SevenNet-l3i5 (machine-learned potential) run on C15 LaFe2 finished: compression modulus = 101 GPa
r2SCAN+D3(BJ) run on AuS2TaO7 (Cmcm) finished: median optical excitation energy = 7.466 eV